compound & symmetry & case & method & result \\
\hline
SiGeO4 & Cc & -0.8% biaxial strain in the (001) plane & HSE06+BSE & binding energy of the lowest Q = 0 exciton 1.351 eV; refractive index n at 589 nm with electron-hole interaction 1.624 \\
Hf₆O & P-31m, no. 162 & - & r²SCAN-L & average DOS within approximately ±0.2 eV of the Fermi level 0.507 states/eV per atom \\
CuNi₄Sc & F-43m, no. 216 & under 6 GPa & HISS & volume per atom 11.8 A^3/atom \\
TiK₂H₆ & P-62m, no. 189 & lattice parameters set to K₂HfH₆ values & HLE16 & ε_∞ (isotropic average) 3.966; mean long-wavelength refractive index 1.991; birefringence (n_e − n_o) 0.604 \\